Simulation summary

formula; space group; case; theory; remark; result
BP (boron phosphide); -; 2D sheet; HSE06; -; theoretical bandgap energy 1.3 eV
TlAs; -; (110) film, about 9 Å thick; PBE+D3(BJ); -; ionisation energy 4.7 eV
GeO3Ti; -; Li on the Ge site (Li_Ge) in a sheet, 1 out of 6; SCAN; doubtful: it includes the strain energy of another functional's geometry; substitution energy -1.1 eV
B2 CoFe; Pm-3m; (110) surface, 10.0 Å film; r²SCAN; -; workfunction 4.9 eV